Simulation summary

r2SCAN+rVV10 gives H2 adsorbed on a full inhibitor layer of ethanol (bound by EtOH + OH* → C2H5O* + H2O; 4.5 per nm²) on hydroxylated monoclinic ZrO2(-111), with 4.5 bridging OH per nm² (1.33 nm² cell) a d_min(H_molecule–Zr_surface) of 3.30 Å and an adsorbate net charge from Bader analysis of -0.01 e.